Within B3LYP-D4/C-PCM with 12 explicit outer waters, [Ge(C7H5O3)(OH)3(H2O)] dissolved in water (trigonal bipyramidal, singlet, ligand bound by 1 carboxyl O, protonated at phenolic O; ligand, in any protonation state: salicylate) is found to have a mean coordination bond length ⟨Ge–O(carboxyl)⟩ of 1.923 Å, an average Ge–O(hydroxide) bond length of 1.780 Å, an average Ge–OH₂ bond length of 2.101 Å, a count of donated hydrogen bonds to outer-sphere water of 4 and a number of hydrogen bonds donated to the solute by outer-shell water molecules of 5.